DFT results

- Fm-3m TiN(100) on Fm-3m LaH2(111): r²SCAN+rVV10 work of separation 1.14 J/m², shortest distance across 1.95 Å, contact potential 0.27 eV
- Pm-3m ZrRh3(100) on Fm-3m MgSe(100): r²SCAN+rVV10 (remark: this method failed a lab check: work of separation) work of separation 2.18 J/m²